Compound & Symmetry & System & Theory & Formation energy [eV per atom] & measured \\
\hline
wurtzite CdO & - & starting from the wurtzite structure & WC & -1.00 & CdO (cubic, Fm-3m): formation enthalpy -60.86 kcal/mol, or -1.32 eV/atom (298 K) \\
Ag$_{2}$Ru$_{5}$ & I4/mmm & - & HSE & 0.29 & - \\
Pt2S3Se & Pm & - & r²SCAN+rVV10 & -0.50 & - \\
Cs$_{2}$HgTe & Fm-3m & - & PET-OMat-S+D3(BJ) (machine-learned potential) & -0.78 & - \\
K$_{2}$CaCdBiSb & I2$_{1}$2$_{1}$2$_{1}$ & - & vdW-DF3-opt1 & -0.66 & - \\
NbPd2Al & P4/mmm & - & SevenNet-0 (machine-learned potential) & -0.60 & - \\
YHfPt$_{4}$Si$_{2}$ & P-6m2 & - & r²SCAN & -1.11 & - \\
In$_{5}$AlN$_{5}$As & P3m1 & - & GGA-PBEsol & -0.08 & - \\
Na$_{2}$Be$_{2}$AsP & Imma & - & r²SCAN & -0.54 & - \\
monoclinic Hg₃SSeTe & Cm & - & r²SCAN & -0.21 & - \\
HgZn$_{4}$Se$_{4}$Te & Imm2 & - & DFT-LDA & -0.52 & - \\
Pd$_{3}$CuZn$_{2}$ & P4/mmm & - & r²SCAN-L & -0.43 & - \\
Ba4BiTe2Br & I4/mmm & - & SCAN+rVV10 & -1.88 & - \\
MnFe$_{2}$Ru & I4/mmm & - & MACE-MPA-0 (machine-learned potential) & 0.06 & - \\
Sr2Au2GeSi & P4mm & - & optB86b-vdW & -0.52 & - \\
Ge$_{5}$Si$_{3}$C$_{2}$ & R3m & - & BEEF-vdW & 0.47 & - \\